Simulation summary

crystal; space group; theory; E_surf [J m-2]
Nb5In(3 1 -1) surface; C2/m, no. 12; r²SCAN; 2.15